Crystal  Symmetry  Case  Functional  Remark  Result
V_O+H complex in a-GaZnO with Ga:Zn = 5:1  -  total charge +1, r(Ga–H) = 1.55 Å, r(H···O) = 2.60 Å to the nearest O  r²SCAN  a learned potential made the glass; this method's wavenumbers just missed their lab check  highest harmonic wavenumber of H 1937 cm-1; Bader charge of H -0.39 e
the third intermediate in the aqueous cleavage of the Ge-N bond of Ge(OH)3-NHGe(OH)3 (a cluster model of the oxidised surface of a nitride of Ge) by OH⁻  -  3 further explicit waters, etchant at 1 mol/L, associative path; at this point: adduct  ωB97M-V/SMD//B3LYP-D4  -  Ge-N Wiberg bond order (bond to the leaving group) 0.33; intrinsic atomic orbital charge on the central Ge 1.66 e; intrinsic atomic orbital charge on the leaving N -0.91 e
rutile-phase TiO<sub>2</sub> containing 2 Al in place of Ti and 1 vacant O site per 16 formula units  -  epitaxial (101) film at 50% of the coherent strain on MoO<sub>2</sub>, lowest in energy of the configurations tested, P1, referred to ideal rutile axes  LDA  not checked against measurements; the rutile cell can't hold a distortion that may lower it; for one orientation of the dopants; the cell is polar, so this may be a frozen ferroelectric's response; undoped rutile TiO2 comes out much too soft; includes local shifts around the defects  ionic polarization from formal charges 8.2 μC/cm²
gas-phase reaction CHFBr⁻ → CFBr⁻ + H  -  -  ωB97M-V//ωB97X-D3(BJ)  not checked against measurements  dissociation energy at 0 K 3.33 eV
amorphous InZnO_x (In/Zn = 1/3)  -  In atom (with a share of the trapped electrons; neighbours O at 2.05, 2.12, 2.14 and 2.41 Å; nearest metal Zn at 2.90 Å; 1.98 Å from the defect) at an O vacancy (charge 0; the missing O was bonded to 1 In and 3 Zn; nearest metals Zn at 1.7 Å, Zn at 1.8 Å, In at 2.0 Å, Zn at 2.4 Å and In at 3.3 Å)  HSE06 on r2SCAN geometries  such values missed their lab check, which had only other elements; a learned potential made the glass  quadrupole coupling C_Q of ¹¹⁵In 134 MHz; field-gradient asymmetry η 0.29
S_Se in free-standing monolayer 1T-PtSe<sub>2</sub>  -  -  rev-vdW-DF2  -  most stable charge with Fermi level in mid gap 0.00 e
gas-phase reaction Mo(NtBu)2(OEt)2 → Mo(NtBu)2(OEt) + OEt  -  -  PBE0-D3(BJ)  -  Mo-O distance to the leaving ligand in the reactant 1.889 Å; total Wiberg-Mayer bond order to the leaving ligand 0.80; relaxed force constant of the bond that breaks 357 N/m; Bader charge on the leaving ligand in the reactant -0.56 e; electronic dissociation energy to unrelaxed fragments 409 kJ/mol
amorphous In-Zn oxide (In:Zn = 1:1)  -  O atom (neighbours Zn at 2.04 Å (which has 4 O), In at 2.15 Å (6 O), In at 2.18 Å (6 O), In at 2.41 Å (6 O)), defect-free, quenched sample 4  LAK ΔSCF on r2SCAN geometries  not checked against measurements; a learned potential made the glass  core-level O 1s binding-energy shift (relative to its element's mean in the defect-free film) -0.32 eV
amorphous InZnO_x (In/Zn = 2/1)  -  O atom (bonded to 3 In and 1 Zn; 3.49 Å from the defect) at interstitial H (charge +1; as a hydroxyl; nearest metals Zn at 2.3 Å, In at 2.6 Å, In at 2.7 Å, In at 2.8 Å and In at 2.8 Å)  r²SCAN  not checked against measurements; a learned potential made the glass; without the cell's charged background, about 0.2 eV higher per unit of positive charge; with the core hole its sign may differ  initial-state O 1s binding-energy shift (relative to its element's mean in the defect-free film) 0.64 eV; initial-state O 1s binding-energy shift (relative to the same atom without the defect) 0.21 eV
silicon carbide  P6<sub>3</sub>mc  germanium occupying the silicon site at a single Shockley fault with (3,1) stacking on the (0001) plane, 4H polytype, Zhdanov symbol read towards the Si-terminated face, charge state q = 0  r2SCAN (VASP)  not checked against measurements  segregation energy (on the site nearest the fault plane, negative if bound, from the bulk's hexagonal site) 0.020 eV; segregation energy (on the lowest site near the fault, negative if bound, from the bulk's hexagonal site) 0.001 eV
an O vacancy in a stack of monoclinic HfO2(001) between TaN(001) electrodes  -  8.9 Å from the electrode's outer plane at interface 2, in the monoclinic HfO2, at a site bonded to 3 Hf, 7.5×10¹³ per cm²  LAK  one site in one model  charge state at the electrode's Fermi level 0.00 e
O_Rh in Rh(110) (site depth 1.2 Å)  -  oxygen relaxes away from the ideal site  rev-vdW-DF2  this method missed its lab check on pure metals; metastable, as the impurity lies lower away from the site  substitution energy (O taken from gaseous H2O minus H2, Rh returned to solid Rh) 1.64 eV; segregation energy (from the like site 5.2 Å deep, negative if this site is favored) -1.83 eV